HSE06 predicts that an oxygen-for-nitrogen substitution in Hf2GeN [P63/mmc] (substitution level 1/8) has a density of states within about 0.4 eV of the Fermi level of 0.339 states/eV per atom.

LDA predicts that a neutral tellurium-site vacancy in Sc2SbTe [R3m] (relative to the pure elements, supercell of 28 atoms) (remark: doubtful: it includes the strain energy of another functional's geometry) has a formation energy of 4.1 eV.